Calculated properties

Q: What does HSE06 give for Mo4 Ta1 Ti3 in Pmm2, #25?
A: The computed bandgap energy is 0.00 eV.